optB88-vdW//rev-vdW-DF2 run on elementary step CH2N* + * → CH2* + N* on Mo(110) (remark: the same calculation in rev-vdW-DF2 missed its lab check) finished: activation energy from the adsorbed reactant = 1.00 eV
optB88-vdW//rev-vdW-DF2 run on the reaction H2* → 2 H* on Ru(0001) precovered with 1.9 dmpd per nm², 1.59 nm² cell, dmpd: 2,4-dimethylpentadienyl (remark: the same calculation in rev-vdW-DF2 missed its lab check on clean surfaces' barriers; an adsorbed state may be short-lived) finished: activation energy from the adsorbed reactant = 0.01 eV